Relaxed structures from a DFT study of Si on P's site at the In core of the 90° Shockley partial in InP (F-43m)

They can include metastable forms and reference structures, such as a clean host or a free molecule. Learned potentials proposed many of the starting structures, and made any amorphous part.

The defect in the dipole's cell (In288P287Si, charge +1), relaxed in r2SCAN:
576
Lattice="20.4103 -20.5032 0.021 22.9027 20.5032 -0.0398 0 0 16.707" pbc="T T T"
In 25.913 -13.223 0.01
P 11.42 -10.683 0.015
P 18.676 -10.675 0.007
P 25.88 -10.67 0.007
In 21.091 -9.824 0.006
In 28.276 -9.814 0.006
P 21.132 -7.262 0.009
P 28.3 -7.26 0.009
In 16.319 -6.388 0.012
In 23.542 -6.401 0.007
In 30.698 -6.421 0.027
P 30.779 -3.856 0.011
P 37.696 -3.921 -0.001
P 16.448 -3.827 0.027
P 23.684 -3.839 0.005
In 18.9 -2.985 0.019
In 26.09 -2.959 -0.003
P 3.554 -0.448 0.035
In 21.711 0.438 0.009
P 36.888 2.936 -0.01
P 22.053 2.984 0.005
In 17.38 3.911 0
In 24.475 3.86 -0.004
P 24.592 6.415 -0.002
P 31.884 6.352 0.036
P 17.442 6.452 0.009
In 34.311 7.239 -0.012
In 19.834 7.288 -0.001
In 27.015 7.257 0.001
P 12.648 9.817 -0.013
P 19.84 9.837 0.006
P 27.049 9.818 -0.008
In 15.044 10.645 0.035
In 22.236 10.694 -0.01
In 29.47 10.669 0.004
P 29.438 13.232 -0.024
P 22.18 13.251 -0.018
In 17.394 14.036 -0.003
In 24.584 14.1 -0.029
In 19.643 17.498 -0.035
P 19.286 -0.443 0.055
In 31.867 3.774 0.111
P 15.006 13.191 0.091
In 14.506 0.61 0.193
In 33.183 -3.079 0.289
P 33.937 -0.609 0.899
In 11.985 0.673 1.384
P 36.01 -0.623 1.739
In 12.65 -6.283 2.049
P 12.684 -3.695 1.996
P 30.043 -0.496 2.008
In 25.363 0.443 2
In 40.87 0.45 2.034
P 11.449 3.126 1.965
In 6.827 3.842 2.038
In 13.802 4.015 2.018
In 9.077 7.283 2.045
In 23.233 17.513 2.042
P 22.871 20.062 2.04
P 17.642 -17.506 2.085
In 20.054 -16.649 2.089
P 19.922 -14.095 2.091
P 27.112 -14.106 2.081
In 15.033 -13.27 2.095
In 22.328 -13.243 2.09
P 15.036 -10.69 2.094
P 22.289 -10.687 2.09
P 29.452 -10.679 2.088
In 31.858 -9.884 2.091
In 10.214 -9.79 2.106
In 17.462 -9.824 2.097
In 24.688 -9.827 2.093
P 17.509 -7.256 2.107
P 24.719 -7.271 2.092
P 31.842 -7.348 2.096
P 10.224 -7.208 2.089
In 19.937 -6.407 2.1
In 27.116 -6.419 2.091
P 27.22 -3.861 2.081
P 5.199 -3.847 2.083
P 20.082 -3.846 2.11
In 36.515 -3.136 2.102
In 7.624 -2.992 2.097
In 22.509 -2.974 2.09
In 29.617 -3.036 2.096
In 15.208 -2.94 2.092
P 7.252 -0.441 2.148
P 22.916 -0.431 2.075
In 4.796 0.423 2.101
P 4.442 2.97 2.066
P 18.471 2.979 2.101
P 25.697 2.988 2.069
In 35.55 3.716 2.077
In 20.876 3.848 2.095
In 28.155 3.817 2.075
P 35.511 6.311 2.066
P 20.992 6.405 2.092
P 28.237 6.383 2.083
P 13.85 6.534 2.077
In 30.674 7.224 2.129
In 16.26 7.295 2.095
In 23.395 7.272 2.087
P 16.252 9.835 2.119
P 23.427 9.831 2.082
P 30.701 9.803 2.092
In 18.644 10.678 2.096
In 25.838 10.683 2.078
P 18.59 13.228 2.095
P 25.798 13.244 2.064
In 20.977 14.093 2.075
In 28.214 14.096 2.063
P 20.845 16.649 2.055
In 34.224 -6.528 2.226
P 15.72 -0.42 2.211
In 18.148 0.429 2.165
P 33.036 2.882 2.25
P 34.164 -3.991 2.412
In 32.348 0.416 2.648
Si 11.423 -0.302 3.822
In 28.819 0.427 4.04
In 37.096 0.43 3.988
In 11.421 -2.876 4.117
P 26.431 -0.44 4.135
P 39.58 -0.432 4.05
In 1.176 0.435 4.145
In 8.645 0.494 4.098
P 8.013 2.997 4.134
P 36.861 2.971 4.146
P 14.867 3.061 4.137
In 39.302 3.839 4.125
In 10.346 3.952 4.095
P 10.282 6.487 4.139
P 24.446 16.647 4.134
In 19.645 17.532 4.131
P 21.262 -17.519 4.172
In 23.663 -16.664 4.171
P 16.283 -14.105 4.177
P 23.523 -14.111 4.176
In 25.918 -13.261 4.168
In 18.703 -13.247 4.176
P 11.419 -10.693 4.191
P 18.677 -10.687 4.179
P 25.862 -10.709 4.176
In 28.252 -9.866 4.176
In 13.829 -9.775 4.171
In 21.091 -9.834 4.178
P 21.136 -7.275 4.18
P 28.246 -7.326 4.18
P 13.851 -7.189 4.152
In 30.658 -6.585 4.191
In 8.984 -6.351 4.181
In 16.3 -6.368 4.19
In 23.541 -6.408 4.177
P 30.637 -4.063 4.169
P 23.678 -3.851 4.174
P 37.708 -3.893 4.204
P 8.957 -3.779 4.171
P 16.404 -3.801 4.201
In 3.95 -3.007 4.171
In 18.874 -2.974 4.189
In 26.082 -2.986 4.167
P 3.592 -0.458 4.158
In 21.743 0.433 4.185
In 14.429 0.537 4.204
P 29.352 2.944 4.185
P 22.065 2.981 4.174
In 24.487 3.848 4.16
In 17.299 3.851 4.177
P 31.878 6.343 4.242
P 17.4 6.408 4.189
P 24.601 6.409 4.168
In 34.31 7.225 4.161
In 12.668 7.325 4.173
In 19.802 7.257 4.179
In 27.022 7.261 4.167
P 19.828 9.813 4.181
P 27.059 9.826 4.163
P 12.645 9.857 4.18
In 15.057 10.635 4.216
In 22.225 10.679 4.172
In 29.48 10.686 4.172
P 22.177 13.237 4.163
P 29.465 13.258 4.151
In 17.398 14.056 4.19
In 24.579 14.09 4.153
P 19.297 -0.436 4.252
In 31.849 3.766 4.333
P 15.028 13.172 4.268
In 32.922 -3.118 4.491
P 32.245 -0.63 5.13
P 30.166 -0.629 5.951
P 36.126 -0.497 6.132
P 7.279 -0.409 6.142
In 40.841 0.438 6.139
P 12.686 -3.723 6.229
In 29.577 -3.122 6.242
In 7.631 -2.964 6.241
In 4.824 0.424 6.196
In 25.334 0.457 6.248
In 11.441 0.675 6.185
P 4.45 2.971 6.229
In 28.121 3.848 6.246
In 6.83 3.852 6.226
In 9.079 7.291 6.231
P 25.805 13.244 6.241
In 20.98 14.103 6.248
In 28.221 14.099 6.238
P 20.844 16.661 6.222
In 23.235 17.524 6.219
P 22.877 20.075 6.176
P 17.621 -17.514 6.255
In 20.042 -16.661 6.256
P 19.913 -14.104 6.265
P 27.116 -14.098 6.255
In 22.321 -13.253 6.262
In 15.076 -13.225 6.265
P 15.052 -10.658 6.255
P 22.281 -10.694 6.268
P 29.455 -10.67 6.267
In 31.856 -9.858 6.296
In 10.215 -9.796 6.282
In 17.478 -9.815 6.265
In 24.68 -9.835 6.26
P 17.523 -7.254 6.261
P 24.705 -7.28 6.268
P 31.843 -7.322 6.305
P 10.221 -7.214 6.273
In 19.948 -6.407 6.266
In 27.104 -6.446 6.27
In 12.652 -6.312 6.255
P 20.091 -3.85 6.262
P 27.184 -3.893 6.267
P 5.212 -3.842 6.26
In 22.516 -2.981 6.262
In 36.508 -3.043 6.276
In 15.185 -2.911 6.289
P 22.922 -0.44 6.263
In 18.014 0.442 6.295
P 18.457 2.98 6.264
P 25.678 2.999 6.257
P 11.462 3.18 6.264
In 20.873 3.84 6.255
In 35.645 3.841 6.276
In 13.872 3.969 6.281
P 20.993 6.402 6.264
P 28.226 6.406 6.263
P 35.561 6.4 6.251
P 13.85 6.498 6.262
In 16.256 7.288 6.286
In 23.399 7.267 6.255
In 30.66 7.25 6.307
P 16.251 9.829 6.305
P 23.432 9.828 6.258
P 30.696 9.821 6.268
In 18.647 10.668 6.27
In 25.844 10.681 6.253
P 18.6 13.216 6.268
In 34.236 -6.517 6.372
P 15.494 -0.345 6.377
P 33.222 2.941 6.431
P 34.19 -3.975 6.488
In 33.845 0.466 6.819
P 10.59 -0.484 8.239
In 29.113 0.436 8.194
In 37.368 0.406 8.163
P 21.256 -17.523 8.337
In 23.656 -16.666 8.334
P 23.53 -14.107 8.344
In 25.913 -13.217 8.328
P 25.881 -10.665 8.345
In 28.276 -9.809 8.35
P 13.884 -7.232 8.323
In 16.321 -6.387 8.347
P 16.452 -3.825 8.331
In 11.299 -2.982 8.28
In 18.905 -2.982 8.348
In 26.09 -2.958 8.347
P 3.656 -0.423 8.317
P 19.3 -0.441 8.323
P 26.622 -0.43 8.264
P 39.758 -0.449 8.267
In 1.195 0.429 8.303
In 21.722 0.441 8.322
P 36.889 2.937 8.342
P 7.958 2.999 8.335
P 22.057 2.987 8.345
P 29.387 2.975 8.312
In 24.478 3.863 8.342
In 39.306 3.853 8.317
P 24.594 6.418 8.349
P 10.259 6.495 8.332
In 34.31 7.239 8.346
P 27.051 9.823 8.347
In 22.243 10.703 8.347
P 29.441 13.239 8.335
P 22.19 13.261 8.338
In 24.596 14.111 8.33
P 24.469 16.671 8.309
In 19.646 17.499 8.317
P 16.287 -14.091 8.357
In 18.708 -13.237 8.356
P 11.419 -10.682 8.376
P 18.676 -10.675 8.358
In 13.842 -9.804 8.35
In 21.091 -9.824 8.356
P 21.132 -7.263 8.361
P 28.3 -7.256 8.36
In 8.953 -6.389 8.362
In 23.542 -6.401 8.357
In 30.699 -6.42 8.381
P 30.778 -3.855 8.367
P 37.697 -3.918 8.353
P 8.863 -3.828 8.357
P 23.684 -3.839 8.355
In 3.978 -2.977 8.352
In 8.202 0.439 8.356
P 15.018 3.128 8.365
In 17.393 3.922 8.371
In 10.293 3.965 8.374
P 31.884 6.352 8.392
P 17.45 6.462 8.371
In 12.663 7.294 8.358
In 19.842 7.296 8.358
In 27.016 7.261 8.353
P 12.651 9.827 8.353
P 19.847 9.845 8.362
In 15.049 10.65 8.396
In 29.472 10.674 8.357
P 15.008 13.196 8.447
In 17.397 14.039 8.352
In 31.866 3.774 8.467
In 33.183 -3.079 8.644
In 14.524 0.622 8.59
P 33.935 -0.608 9.255
In 12.081 0.622 9.961
P 36.01 -0.621 10.091
P 12.762 -3.743 10.307
In 25.361 0.446 10.346
P 22.893 20.069 10.347
P 17.646 -17.504 10.431
In 20.059 -16.649 10.429
P 19.925 -14.094 10.438
P 27.087 -14.051 10.42
In 15.037 -13.268 10.448
In 22.332 -13.244 10.433
P 15.038 -10.688 10.445
P 22.289 -10.686 10.44
P 29.445 -10.65 10.442
In 17.463 -9.819 10.447
In 24.688 -9.827 10.438
P 24.717 -7.269 10.443
In 19.936 -6.401 10.448
In 27.112 -6.414 10.442
In 12.675 -6.323 10.392
P 27.216 -3.856 10.435
In 22.508 -2.969 10.437
In 29.613 -3.033 10.45
In 15.28 -2.932 10.423
P 30.037 -0.493 10.363
P 22.911 -0.425 10.408
In 40.885 0.452 10.366
P 4.4 2.973 10.414
P 25.699 2.991 10.418
P 11.445 3.068 10.422
In 35.552 3.716 10.431
In 28.157 3.821 10.427
In 6.751 3.91 10.391
In 20.906 3.86 10.446
In 13.807 3.973 10.429
P 35.514 6.312 10.42
P 21.009 6.416 10.446
P 28.24 6.389 10.435
In 9.057 7.319 10.409
In 23.409 7.284 10.442
P 23.439 9.843 10.437
P 30.705 9.813 10.446
In 25.85 10.697 10.434
P 18.591 13.227 10.449
P 25.815 13.259 10.422
In 20.978 14.096 10.428
In 28.231 14.12 10.426
P 20.847 16.652 10.407
In 23.235 17.518 10.394
In 31.857 -9.874 10.454
In 10.215 -9.778 10.466
P 31.843 -7.34 10.453
P 10.232 -7.191 10.451
P 17.507 -7.249 10.451
P 5.23 -3.821 10.451
P 20.079 -3.837 10.45
In 36.515 -3.133 10.455
In 7.653 -2.928 10.477
P 15.9 -0.439 10.479
In 4.796 0.429 10.454
In 18.273 0.433 10.468
P 18.514 2.989 10.451
P 13.851 6.501 10.453
In 30.676 7.232 10.484
In 16.257 7.285 10.46
P 16.251 9.827 10.477
In 18.643 10.676 10.451
In 34.225 -6.524 10.582
P 7.247 -0.384 10.55
P 33.036 2.882 10.604
P 34.165 -3.988 10.767
In 32.345 0.418 11.003
P 12.371 -0.451 12.271
In 37.105 0.431 12.338
P 39.593 -0.428 12.39
In 28.81 0.429 12.396
P 21.235 -17.519 12.525
In 23.631 -16.658 12.526
P 16.287 -14.102 12.53
P 23.51 -14.106 12.528
In 18.708 -13.244 12.527
In 25.9 -13.245 12.527
P 11.423 -10.69 12.544
P 18.678 -10.681 12.531
P 25.853 -10.695 12.531
In 13.837 -9.778 12.528
In 21.094 -9.829 12.531
In 28.241 -9.848 12.531
P 21.131 -7.268 12.534
P 28.242 -7.311 12.534
P 13.862 -7.194 12.515
In 30.655 -6.578 12.546
In 16.308 -6.367 12.542
In 23.54 -6.406 12.531
In 9.031 -6.254 12.54
P 30.635 -4.058 12.523
P 23.67 -3.846 12.528
P 9.066 -3.645 12.537
In 3.941 -2.997 12.526
In 18.891 -2.965 12.543
In 26.076 -2.983 12.521
In 11.637 -2.911 12.457
P 3.543 -0.453 12.488
P 26.418 -0.435 12.491
In 1.141 0.434 12.481
In 21.776 0.438 12.54
P 29.35 2.946 12.539
P 14.937 2.982 12.491
P 22.086 2.987 12.528
P 36.866 2.972 12.498
P 7.882 3.113 12.488
In 17.324 3.844 12.53
In 39.308 3.841 12.476
In 24.504 3.857 12.514
In 10.26 3.975 12.498
P 17.414 6.401 12.543
P 24.616 6.419 12.522
P 10.258 6.511 12.487
In 34.312 7.227 12.514
In 12.656 7.313 12.536
In 19.81 7.258 12.533
In 27.036 7.278 12.52
P 12.643 9.849 12.536
P 19.831 9.813 12.534
P 27.08 9.847 12.517
In 22.226 10.681 12.526
In 29.503 10.723 12.526
P 22.176 13.238 12.516
P 29.51 13.306 12.507
In 17.397 14.055 12.543
In 24.578 14.093 12.507
P 24.44 16.648 12.487
In 19.644 17.533 12.481
P 37.708 -3.893 12.556
P 16.424 -3.799 12.557
P 19.343 -0.431 12.602
In 14.752 0.411 12.578
P 31.88 6.346 12.595
In 15.053 10.631 12.572
P 15.028 13.169 12.622
In 8.378 0.595 12.672
In 31.849 3.768 12.686
In 32.921 -3.115 12.845
P 32.243 -0.628 13.484
In 10.844 0.604 13.975
P 30.163 -0.626 14.305
P 36.132 -0.495 14.482
In 40.832 0.436 14.492
P 11.439 3.046 14.534
P 22.864 20.074 14.53
P 17.615 -17.515 14.612
In 20.034 -16.659 14.617
P 19.912 -14.102 14.622
P 27.086 -14.065 14.627
In 22.321 -13.251 14.623
In 15.079 -13.223 14.621
P 15.054 -10.655 14.616
P 22.279 -10.692 14.624
P 29.445 -10.653 14.618
In 31.851 -9.855 14.645
In 10.218 -9.783 14.63
In 17.48 -9.809 14.621
In 24.679 -9.836 14.625
P 24.703 -7.28 14.625
P 10.232 -7.197 14.623
P 17.52 -7.246 14.624
In 19.946 -6.401 14.625
In 27.101 -6.443 14.628
In 12.668 -6.314 14.625
P 5.201 -3.856 14.603
P 27.18 -3.89 14.621
P 20.085 -3.842 14.629
P 12.736 -3.729 14.638
In 29.574 -3.12 14.597
In 22.513 -2.976 14.623
In 36.509 -3.042 14.628
In 7.61 -2.937 14.594
P 6.991 -0.446 14.578
P 22.912 -0.434 14.642
In 4.628 0.421 14.61
In 25.328 0.459 14.613
P 4.386 2.978 14.598
P 18.488 2.98 14.621
P 25.679 3.001 14.616
In 20.893 3.844 14.611
In 35.649 3.841 14.628
In 6.752 3.89 14.601
In 13.825 3.876 14.582
In 28.122 3.851 14.602
P 13.839 6.429 14.599
P 21.001 6.403 14.618
P 28.23 6.41 14.618
P 35.565 6.399 14.603
In 9.056 7.311 14.577
In 16.234 7.26 14.63
In 23.405 7.268 14.608
P 23.433 9.827 14.61
P 30.701 9.829 14.62
In 18.637 10.656 14.622
In 25.845 10.678 14.604
P 18.593 13.207 14.62
P 25.801 13.238 14.592
In 20.972 14.098 14.6
In 28.216 14.093 14.587
P 20.834 16.656 14.574
In 23.222 17.522 14.57
P 31.843 -7.318 14.656
In 34.236 -6.515 14.724
In 15.235 -2.919 14.667
In 18.115 0.437 14.684
In 30.663 7.257 14.659
P 16.243 9.807 14.656
P 34.19 -3.973 14.839
P 15.658 -0.381 14.804
P 33.225 2.942 14.783
In 33.849 0.467 15.17
P 10.563 -0.446 16.315
In 29.113 0.436 16.549
In 37.37 0.405 16.52
In 11.27 -2.909 16.628
P 26.622 -0.431 16.623
P 39.761 -0.449 16.628
In 8.181 0.38 16.646
P 7.949 2.959 16.647
In 10.277 3.943 16.596
P 21.241 -17.521 16.707
In 23.641 -16.661 16.714
P 16.287 -14.092 16.713
P 23.524 -14.104 16.712
In 18.707 -13.237 16.713
In 13.84 -9.798 16.711
P 13.88 -7.224 16.701
In 8.95 -6.39 16.71
P 8.856 -3.834 16.69
In 3.956 -2.992 16.693
In 1.125 0.427 16.693
P 29.387 2.974 16.667
P 15.005 3.113 16.691
In 39.304 3.853 16.675
P 10.251 6.479 16.65
In 12.655 7.281 16.674
P 24.449 16.657 16.657
